Calculated properties

1. bare W(110) surface, reaction [C4H9S]* + AlEt3 → Et* + [C4H9S]AlEt2 (AlEt3 = triethylaluminium) at a full inhibitor layer of butanethiol (bound by BuSH → C4H9S* + ½ H2; 6.1 per nm²), 1.48 nm² supercell: rev-vdW-DF2//r2SCAN+rVV10 (remark: not checked against measurements; an inhibitor lifts off the surface, over an unknown barrier; from a constrained structure, not a true saddle) energy of the transition state with respect to the separated reactants 4.06 eV, ΔE‡ (from the adsorbed state) 4.52 eV
2. amorphous HfO$_2$ slab terminated by 6.7 F per nm², reaction HfCl4 → HfCl3* + Cl* at a full inhibitor layer of aniline (bound by aniline → aniline*; 3.3 per nm²), 1.19 nm² supercell: rev-vdW-DF2//r2SCAN+rVV10 (remark: not checked against measurements; from a constrained structure, not a true saddle; one patch of a glass that a learned potential made; the slab has a lower form; the true top may be higher) ΔE‡ (from the adsorbed state) 0.51 eV
3. amorphous SiO2 with 4.1 OH per nm², HfCl4 adsorbed on a full inhibitor layer of octylphosphonic acid (bound by OctPO3H2 + OH* → PC8H18O3* + H2O; 4.1 per nm²), 1.45 nm² cell: r2SCAN+rVV10 (remark: one patch of a glass that a learned potential made; the slab has a lower form) shortest distance from the molecule's Hf to an inhibitor's H 3.37 angstrom, vertical distance of the precursor's Hf above the undisturbed layer's highest heavy atom 0.6 angstrom, net charge of the adsorbed molecule by Bader charge analysis 0.01 e
4. TiN(100) (clean surface), reaction [CH3O3S]* + MoO2Cl2 → Cl* + [CH3O3S]MoO2Cl* at a full inhibitor layer of methanesulfonic acid (bound by MeSO3H → CH3SO3* + ½ H2; 5.6 per nm²), 1.78 nm² slab cell, gas phase at 10 Pa: transition-state theory on rev-vdW-DF2//r2SCAN+rVV10 (remark: not checked against measurements; from a constrained structure, not a true saddle; its electronic state is in doubt; with estimated vibrations) activation energy of the reaction from the adsorbed state, from the local Arrhenius slope at 400 °C 4.62 eV, log10 k$_{fwd}$ (k$_{fwd}$ in s⁻¹, adsorbed reactant) at 400 °C -24.0
5. bare Cu(111) surface, reaction MoO2Cl2 → MoO2Cl* + Cl* at a full inhibitor layer of acetic acid (bound by AcOH → C2H3O2* + ½ H2; 6.7 per nm²), less one molecule per cell,, 1.48 nm² slab cell, gas phase at 10 Pa: transition-state theory on optB88-vdW//r2SCAN+rVV10 (remark: not checked against measurements; a small barrier may precede the bound state; from a constrained structure, not a true saddle; the inhibitors move aside, over an unknown barrier; the top is only an upper limit; the top may be a constrained point on the way into the layer; with estimated vibrations) log10 k$_{fwd}$ (k$_{fwd}$ in s⁻¹, adsorbed reactant) at 400 °C 6.0, base-10 logarithm of the per-site forward rate in s⁻¹ at 400 °C, assuming no reverse reaction 1.0
6. bare Ru(0001), reaction CCTBA → C12H9Co2O6* + H* (by C-H scission; CCTBA = dicobalt hexacarbonyl tert-butylacetylene) at a full inhibitor layer of butanethiol (bound by BuSH → C4H9S* + ½ H2; 5.7 per nm²), 1.57 nm² cell, gas at 10 Pa: transition-state theory on optB88-vdW//r2SCAN+rVV10 (remark: not checked against measurements; a surface atom is drawn up, over an unknown barrier; from a constrained structure, not a true saddle; the final products' energy is unknown; with estimated vibrations) log10 of the net rate per site in s⁻¹ at 150 °C, ignoring competing reactions -68.4, log10 of the net rate per site in s⁻¹ at 250 °C, ignoring competing reactions -56.5, log10 of the net rate per site in s⁻¹ at 350 °C, ignoring competing reactions -48.3